Within r²SCAN+rVV10, AuBr2Cl (C2/m, No. 12) is found to have a Br EFG Vzz of 74.38 10²¹ V/m², a ηQ(Br) of 0.06, a nuclear quadrupole resonance frequency of ⁷⁹Br of 277.8 MHz and a ⁷⁹Br NQCC of 555.2 MHz.